Simulation summary

* TaNbIr4 intermetallic in P1: LDA (remark: doubtful: it includes the strain energy of another functional's geometry) alloy formation enthalpy from the C2/m parent compounds TaIr2 and NbIr2 0.476 meV/atom